First-principles data

| Formula | Symmetry | Case | Method | Theoretical band gap [eV] |
|---|---|---|---|---|
| YSO | Cmce | - | HISS+SOC | 2.69 |
| Ba3Pd7In2 | - | (100) film, about 14 Å thick (on the ordered crystal's own axes), with Mg for the outermost In | HSE06 | 0.00 |